DFT results

[r2SCAN+rVV10] Ba₃As₂S₈ [P3̄m1]: bulk modulus = 38 GPa
[DFT-r2SCAN] Pr₃Al₄Si₆ [P3̄m1]: absorption of a small sphere in water (400 to 700 nm) = 12 μm²/μm³, absorption of a small sphere in water (700 to 1350 nm) = 6.5 μm²/μm³
[DFT-r2SCAN] La₂Ni₂Al [Cmmm]: resistivity times mean free path along worst axis = 27.6 ×10⁻¹⁶ Ω m²
[DFT-r2SCAN] bcc Nd [Im3̄m]: colour CIELAB (L*) = 80, colour CIELAB (a*) = 1, colour CIELAB (b*) = 0.00, colour CIELAB (C*) = 1
[DFT-r2SCAN] FeCoAlB₂ [Amm2]: interband ε2 (3 eV) = 12, interband ε2 (5 eV) = 11
[r2SCAN+U] V₄O₃F₉ [P1]: distance to the next valence band of its spin = 0.03 eV
[DFT-HSE06] K₂CuCr₂O₈·2H₂O [P1̄]: calculated least direct gap = 3.81 eV
[DFT-r2SCAN] Ca₂YPt₉ [R3̄m]: volume = 18.3 Å³/atom